Computed values

orthorhombic Ag8In4Ga [#25]
functional: DFT-r2SCAN
(ρλ)_max (worst transport axis): 18.6 ×10⁻¹⁶ Ω m²

tetragonal Sc2PdIn [#123]
functional: DFT-r2SCAN
(ρλ)_max (worst transport axis): 16.2 ×10⁻¹⁶ Ω m²

tetragonal Ca2Pt4AlSi3 [#115]
functional: DFT-r2SCAN
(ρλ)_max (worst transport axis): 39.6 ×10⁻¹⁶ Ω m²

TbNiGe [Pnma]
functional: DFT-r2SCAN
(ρλ)_max (worst transport axis): 21.9 ×10⁻¹⁶ Ω m²